Calculated properties

Within PBEsol, P_{S} (next to 3 Cd and 1 Hg) in rhombohedral Cd3 Hg2 S7 Zn2 (space group No. 160) (3.57% P) (remark: doubtful: the moment doesn't fit the electron count, so bands are partly filled on this k-mesh) is found to have a total magnetic moment per cell of 0.556 Bohr magnetons and a maximum local spin moment of 0.130 Bohr magnetons.
Within r2SCAN, Cu_{Pd} in orthorhombic Mg2 Pd1 Y1 (space group No. 63) (1 in 6) is found to have a mean density of states in a window of roughly ±0.4 eV centred on EF of 0.531 states/eV per atom.
Within PBEsol, monoclinic Al1 B2 Ga2 P5 (space group No. 8) is found to have a conduction-band effective mass of 0.35 m0.
Bi_{Sn} in trigonal Sb11 Sn1 (space group No. 156) (1 in 4) was studied in LDA (remark: doubtful: it includes the strain energy of another functional's geometry), where its ΔE_sub equals 0.0 eV.
C substituting for N in MgLa4N (space group P-1) (1 in 6) was studied in LDA (remark: doubtful: it includes the strain energy of another functional's geometry), where its ΔE_sub equals 3.3 eV.
a (010)-oriented monoclinic Li1 Na1 Se2 Zn1 surface (space group No. 12) (8.1 Å film) was studied in r²SCAN+D3(BJ)-ATM, where its specific surface energy equals 0.6 J/m2.
Within PBEsol, W_{Ta}^{×} in trigonal Mo1 Ta1 W4 (space group No. 164) (36-atom cell) is found to have a mean density of states in a window of roughly ±0.4 eV centred on EF of 0.446 states/eV per atom.
PtCu2Al2 (space group P3m1) was studied in HISS+SOC, where its mean density of states in a window of roughly ±0.2 eV centred on EF equals 0.260 states/eV per atom.
V_{Rh}^{×} (site 3 of 4) in tetragonal Rh9 Ti2 Zn1 (space group No. 123) (48-atom cell) was studied in PBEsol, where its mean density of states in a window of roughly ±0.4 eV centred on EF equals 0.936 states/eV per atom.
Within HSE06+D3(BJ), Se_{Br} in monoclinic Br1 Cl1 Th1 (space group No. 11) (1 in 8) is found to have a ΔE_sub of 0.8 eV.
An isolated sheet of monoclinic S2 Sn1 Te2 W1 (space group No. 8) (2 layers) was studied in r²SCAN+rVV10, where its energy of cleavage equals 0.4 J/m2.
V_{Se}^{×} (site 2 of 9) in trigonal S1 Se9 Sn3 Ta2 (space group No. 156) (45-atom cell, from the pure elements) was studied in r²SCAN+D3(BJ), where its energy of formation equals 2.8 eV.
tetragonal Fr1 Rb3 Te2 (space group No. 115) was studied in HSE06, where its calculated width of the largest electronic gap close to EF equals 2.347 eV and its calculated E_LUMO − E_HOMO equals 2.347 eV.
Within HISS, the (110) surface of Ti5Te4 (space group I4/m) (21.4 Å film) is found to have a work function of 3.9 eV.
Within MS-PBEl, Sn_{Ta} in MAX-phase Ta2GaC (1 in 16) (remark: doubtful: it includes the strain energy of another functional's geometry) is found to have a ΔE_sub of 4.2 eV.
Zr_{i}^{×} in monoclinic Hf1 N4 Ti4 Zr3 (space group No. 6) (24-atom cell, from the pure elements) was studied in HSE06 (remark: doubtful: it includes the strain energy of another functional's geometry), where its energy of formation equals 4.9 eV.